First-principles data

La4Ni3O10 in I4/mmm, no. 139 was studied in r2SCAN (remark: the magnetic order is undecided), where its largest atomic moment equals 1.27 μB, its magnetisation equals 0.05 T, its size of the spin polarisation at Fermi level equals 24 % and its lead of parallel spins over the best other order equals -6 meV per magnetic atom.